First-principles data

| Crystal | Symmetry | Case | Functional | γ_surf [J/m2] |
|---|---|---|---|---|
| La3Bi2S | P-3m1 | (11-20) surface, 6.7 Å film | r2SCAN | 0.9 |